Calculated properties

crystal; symmetry; system; theory; softest optical mode frequency at q = 0 (negative if unstable) [cm-1]
Au3VTe4; P-43m; -; DFT (LDA); 36.65
LiAuH2; No. 166; -3% uniaxial deformation along [11-20], cell otherwise fixed; DFT (LDA); 244.4